DFT results

| Crystal | Space group | Theory | Result |
|---|---|---|---|
| Pu1 Rb2 Sc1 Se4 | P2/m | r²SCAN+rVV10 | formation energy -1.83 eV atom⁻¹ |
| La3 N1 Te3 | P2_1/c | r²SCAN+rVV10 | nitrogen electric field gradient (Vzz) 1.02 ×10²¹ V/m²; N quadrupolar asymmetry parameter ηQ 0.38; magnitude of the N quadrupole coupling constant 0.505 MHz; highest NQR transition frequency for N 0.426 MHz |